Simulation summary

r2SCAN+rVV10 run on Pt2ThSe4 (I41/a) finished: density = 9.73 g/cm³, energy above competing phases = 70 meV/atom, cohesive energy = 5.22 eV/atom
r2SCAN meta-GGA run on CuGe4P3 (P2221, no. 17) finished: density = 4.62 g/cm³, cohesive energy = 3.77 eV/atom, states at Fermi level = 0.025 per eV per atom